Calculated properties

With r2SCAN+rVV10, we obtain for an N atom (bonded to 2 C and Si, and to Ga of the surface) of intact adsorbed SiH(NMe2)3 on amorphous InGaZnO4 with a surface OH density of 6.9 nm⁻² (coverage = 0.86/nm2) (remark: one small patch, and a learned potential made the glass; the surface is metastable, as it has a lower form; at best metastable, as a reacted form is lower) a minimum N–C bond length of 1.47 Å, a largest bonded N–C distance of 1.48 Å, a r(N-Si) of 1.89 Å, a N(adsorbate)-Ga(surface) bond distance of 2.04 Å and a z − z(top heavy atom of the adsorbate-free surface) of 1.0 Å.
With r2SCAN+rVV10, we obtain for an N atom (in C6H18HfN3; bonded to 2 C and Hf, and to Hf of the surface; one of 2 alike) of the adsorbed product of the step Hf(NMe2)4 → Hf(NMe2)3* + NMe2* on clean (-111)-oriented monoclinic HfO2 surface (coverage = 0.76/nm2) (remark: the product may have lower forms) a minimum N–C bond length of 1.46 Å, a largest bonded N–C distance of 1.47 Å, a r(N-Hf) of 2.19 Å, a N(adsorbate)-Hf(surface) bond distance of 2.32 Å and a z − z(top heavy atom of the adsorbate-free surface) of 1.3 Å.
Calculations on an N atom (in C6H16HfN2; bonded to 2 C and Hf; one of 2 alike) of the adsorbed product of the step O-Hf(NEtMe)3* + H → O-Hf(NEtMe)2* + HNEtMe (earlier: Hf(NEtMe)4 binds at O-H and loses NEtMe as HNEtMe) on α-cristobalite SiO2(101) with 4.9 single silanols per nm² (coverage 0.61 per nm²) with r2SCAN+rVV10 (remark: the product may have lower forms) yield a minimum N–C bond length of 1.45 Å, a largest bonded N–C distance of 1.46 Å, a r(N-Hf) of 2.02 Å and a z − z(top heavy atom of the adsorbate-free surface) of 2.7 Å.
Calculations on an N atom (bonded to 2 C) of intact adsorbed 1,2,4-triazole on Ru(0001), with a quarter layer of O in hcp hollows (2×2) (coverage 0.99 per nm²) with r2SCAN+rVV10 yield a minimum N–C bond length of 1.32 Å, a largest bonded N–C distance of 1.34 Å and a z − z(top heavy atom of the adsorbate-free surface) of 3.1 Å.
Calculations on an N atom (in C9H17HfN2; bonded to 2 C and Hf, and to Mo of the surface) of reacted HfCp(NMe2)3 (split into C9H17HfN2 (on Mo and O) and C2H6N (on Mo)) on Mo(110) surface with a 1/2 ML (2×1) oxygen overlayer in threefold sites (coverage = 0.89/nm2) with r2SCAN+rVV10 (remark: other products may be lower) yield a minimum N–C bond length of 1.47 Å, a largest bonded N–C distance of 1.48 Å, a r(N-Hf) of 2.23 Å, a N(adsorbate)-Mo(surface) bond distance of 2.36 Å and a z − z(top heavy atom of the adsorbate-free surface) of 1.5 Å.